DFT results

Formula & Case & Method & Remark & Work function [eV] \\
\hline
ordered Hf$_{0.5}$Ti$_{0.5}$VSe$_{4}$ & neutral vacant selenium site ($\mathrm{Va_{Se}}$) (next to 2 Hf and 1 V) in a sheet, supercell of 36 atoms & BEEF-vdW & doubtful & 5.29 \\